transition-state theory on optB88-vdW//r2SCAN+rVV10 (no better than guessing on published processes) run on bare TiN(100) versus amorphous SiO2 with 4.1 OH per nm², initial uptake of Mo(C6H6)2 with no inhibitor, precursor partial pressure 10 Pa (remark: r2SCAN+rVV10 missed its lab check on sticking probabilities; first steps on ideal surfaces, not a film's selectivity; one patch of a glass that a learned potential made; the limits are for a further step that takes 1 s or no time; the slab has a lower form; this approach missed its lab check on selectivity; uptake on SiO2 may be too low) finished: lower limit of log10 of the uptake rate on TiN(100) over that on SiO2 (150 °C) = -7.0, lower limit of log10 of the uptake rate on TiN(100) over that on SiO2 (250 °C) = -6.0, lower limit of log10 of the uptake rate on TiN(100) over that on SiO2 (350 °C) = -5.0, upper limit of log10 of the uptake rate on TiN(100) over that on SiO2 (150 °C) = -3.7, upper limit of log10 of the uptake rate on TiN(100) over that on SiO2 (250 °C) = -0.2, upper limit of log10 of the uptake rate on TiN(100) over that on SiO2 (350 °C) = 2.1